{"formula": "LaZnSi", "sg": "P-6m2", "case": "(11-20) surface, 4.2 Å film", "xc": "r²SCAN", "surface energy [J/m²]": 1.3}